r2SCAN run on Fr3 La1 O6 Sb2 (space group P-3m1, No. 164) finished: in-plane (ab) electron effective mass = 1.4 m₀, electron effective mass along c = 24 m₀
r²SCAN+rVV10 run on Au1 Cd1 K1 S2 (space group P2/c, No. 13) finished: me*[010] = 0.40 m₀, me* at 9° from the (100) plane normal = 0.43 m₀, conduction-band effective mass at 9° from the c axis = 0.55 m₀
r²SCAN+rVV10 run on Al1 Bi2 Cs2 Na1 (space group Ibam, No. 72) finished: electron effective mass along c = 0.11 m₀, electron effective mass along a = 0.13 m₀, me*[010] = 0.16 m₀
r2SCAN run on Cd1 F6 Li1 Sb1 (space group P312, No. 149) finished: in-plane (ab) electron effective mass = 0.79 m₀, electron effective mass along c = 0.76 m₀
r²SCAN+rVV10 run on C17H10AgF5N4O2 (space group P-1, No. 2) finished: me* at 12° from the (100) plane normal = 1.4 m₀, conduction-band effective mass at 12° to the b direction = 6.0 m₀
r²SCAN+rVV10 run on CeHICl (space group P63mc) finished: in-plane (ab) electron effective mass = 33 m₀
r2SCAN run on CsCdAsO4 (space group R-3) finished: in-plane (ab) electron effective mass = 0.38 m₀, electron effective mass along c = 0.71 m₀
r2SCAN run on Ca1 Hf7 O15 (space group P-1, No. 2) finished: effective electron mass at 8° to the [01−1] direction = 3.2 m₀, me* at 9° from the (100) plane normal = 10 m₀, effective electron mass at 14° to the [011] direction = 12 m₀
r²SCAN+rVV10 run on Cs1 S3 (space group P-1, No. 2) finished: electron effective mass m* along a direction tilted 9° from the reciprocal axis b* = 1.1 m₀, me* (9° from [100]) = 1.6 m₀, conduction-band effective mass at 6° from the c axis = 5.1 m₀
r²SCAN+rVV10 run on C30H30O6S2 (space group C2, No. 5) finished: me*[010] = 8.2 m₀, electron effective mass along a direction 7° from the reciprocal axis c* = 12 m₀, me* (7° from [100]) = 26 m₀
r2SCAN run on Ga2 Li1 Nb1 O6 (space group C2/c, No. 15) finished: effective electron mass m*e (∥ [10−1]) = 0.82 m₀, me*[010] = 3.8 m₀, electron effective mass along a direction 25° from the reciprocal axis c* = 7.3 m₀
r2SCAN run on H1 Na2 O4 P1 (space group P21/c, No. 14) finished: me*[010] = 0.49 m₀, me* (3° from [100]) = 0.51 m₀, electron effective mass along a direction 3° from the reciprocal axis c* = 0.54 m₀
r2SCAN run on Cl3 O6 Pr3 U1 (space group P63/m, No. 176) finished: in-plane (ab) electron effective mass = 5.9 m₀, electron effective mass along c = 6.2 m₀
r2SCAN run on LaGaO3 (space group P4/mbm) finished: in-plane (ab) electron effective mass = 0.65 m₀, electron effective mass along c = 0.60 m₀
r²SCAN+U run on Cl4 Rb1 U1 (space group C2/c, No. 15) finished: electron effective mass along c = 0.12 m₀
r²SCAN+rVV10 run on K2SrZrSe4 (space group P2/m) finished: me*[010] = 0.29 m₀, effective electron mass at 2° to the [101] direction = 1.3 m₀, effective electron mass at 2° to the [10−1] direction = 6.2 m₀
r²SCAN+rVV10 run on C28H20CuN6O8S2 (space group P-1, No. 2) finished: electron effective mass along a = 18 m₀
r²SCAN+rVV10 run on KEuPSe4 (space group Pnma) finished: me*[010] = 0.42 m₀, electron effective mass along c = 1.1 m₀
r2SCAN run on Am1 Be2 F8 K2 (space group R-3m, No. 166) finished: in-plane (ab) electron effective mass = 0.49 m₀, electron effective mass along c = 0.81 m₀
r²SCAN+rVV10 run on As1 S4 Y1 (space group P-1, No. 2) finished: effective electron mass at 12° to the [110] direction = 0.55 m₀, effective electron mass at 17° to the [1−10] direction = 0.71 m₀, conduction-band effective mass at 18° from the c axis = 4.8 m₀
r2SCAN run on O8 Pb1 Rb3 Tl3 (space group R-3m, No. 166) finished: in-plane (ab) electron effective mass = 0.32 m₀, electron effective mass along c = 0.46 m₀
r2SCAN run on Bi1 In1 Li4 O6 (space group C2, No. 5) finished: effective electron mass at 4° to the [101] direction = 0.49 m₀, me*[010] = 0.53 m₀, effective electron mass at 6° to the [10−1] direction = 0.60 m₀
r²SCAN+U+rVV10 run on CsMnI2Br (space group I4cm) finished: in-plane (ab) electron effective mass = 0.52 m₀, electron effective mass along c = 0.50 m₀
r²SCAN+U run on F6 Ge1 Ni1 (space group P-31c, No. 163) finished: in-plane (ab) electron effective mass = 10 m₀, electron effective mass along c = 21 m₀